DFT results

We ran HSE on a Si vacancy near the SiO₂/4H-SiC interface, with SiO₂ on both polar faces (0.7 Å into the 4H-SiC from interface 1, the Si face, (0001), of 4H-SiC against SiO2, at a site bonded to 3 C + 1 O) (remark: one site in one model; a metastable level; the defect moves or rebonds away from this site; includes a wider rearrangement of the stack; its rebonding leaves an atom further out short of a bond; a broken-symmetry spin state; this method missed its lab check) and found that its transition level above valence band of 4H-SiC (0/-1) is 2.51 eV, its transition level below conduction band of 4H-SiC (0/-1) is 0.62 eV, its transition level above valence band of amorphous SiO2 (0/-1) is 4.69 eV and its transition level below conduction band of amorphous SiO2 (0/-1) is 2.78 eV.
We ran HISS on an O vacancy close to the interface between Al₂O₃ and 4H-SiC(0001) (5.9 Å deep in a-Al₂O₃ on Si-face 4H-SiC (0001), interface 1, 3 Al neighbours) (remark: one site in one model; includes a wider rearrangement of the stack; not converged with the cell's size; a lower structure may be missing; the same calculation in HSE06 missed its lab check) and found that its transition level above valence band of 4H-SiC (+2/0) is 2.05 eV.